## bare Mo(110), inhibitor layer of bis(dimethylamino)dimethylsilane (bound by SiMe2(NMe2)2 → SiC6H17N2* + ½ H2), 1.54 nm² cell, 0.7 molecules per nm²
r2SCAN+rVV10 results
⟨d(Si–Mo)⟩ for bonds to the surface: 2.96 Å
⟨d(C–Mo)⟩ for bonds to the surface: 2.46 Å
⟨d(N–Mo)⟩ for bonds to the surface: 2.37 Å
average Bader charge on each molecule's largest adsorbed fragment: -0.63 e
difference in cell dipole moment, inhibited minus uninhibited surface (positive if its positive end points outward): 1.11 e Å